Simulation summary

HSE06 on r2SCAN geometries gives an O atom (bonded to 1 In, 1 Ga and 1 Zn; 3.66 Å from the defect) at an O vacancy (charge 0; the missing O was bonded to 2 Ga and 1 Zn; nearest metals Ga at 1.3 Å, Zn at 1.9 Å, Ga at 2.5 Å, Ga at 3.1 Å and Zn at 3.4 Å) in InGaZnO₄ in the amorphous state (remark: such values missed their lab check; a learned potential made the glass) a quadrupole coupling C_Q of ¹⁷O of 5.52 MHz.